Task: estimate the r2SCAN meta-GGA result for ordered Ba0.5Sr0.5TaO3 (Amm2, No. 38) (remark: doubtful: it includes the strain energy of another functional's geometry).
Answer: formation energy -2.96 eV per atom

Task: estimate the MACE-MPA-0 (machine-learned potential) result for Ba2NbO6Sc (P4/mmm, No. 123).
Answer: atomic volume 14.6 Å³ per atom

Task: estimate the DFT (PBEsol) result for InO6Sr2Ta (P4/mmm, No. 123) (remark: doubtful).
Answer: conduction-band effective mass 0.44 m0

Q: What does DFT (PBE) give for InPS4 (I-4, No. 82) (+1% biaxial strain in the (001) plane) (remark: without LO-TO splitting)?
A: The highest Γ-point phonon frequency is 525 cm^-1.

Q: What does DFT (PBE) give for TaNbP2 (R-3m)?
A: The electronic DOS in a window of about ±0.2 eV centered on the Fermi energy is 0.738 states/eV per atom, the average band velocity magnitude at E_F is 6.147 10⁵ m/s, the intraband plasma frequency ω_p (isotropic average) is 7.695 eV, the basal-plane Drude plasma energy ħω_p is 7.693 eV, the free-carrier plasma energy in the c direction is 7.699 eV and the direction-averaged ρλ is 6.006 10⁻¹⁶ Ω m².

Q: What does DFT (PBE) give for a two-dimensional structure of InTe (-2% biaxial strain in its plane) (remark: without LO-TO splitting)?
A: The highest Γ-point phonon frequency is 200 cm^-1.

Task: estimate the DFT (PBEsol) result for CuPt-type AgPt.
Answer: atomic volume 15.6 Å³ per atom

Task: estimate the r²SCAN+D3(BJ) result for BiBr (C2/m, No. 12).
Answer: atomic volume 35.1 Å³ per atom